rev-vdW-DF2 run on Cl₃Ti [P-1, No. 2] (remark: the magnetic order is undecided) finished: net spin moment = 0.00 μ_B/atom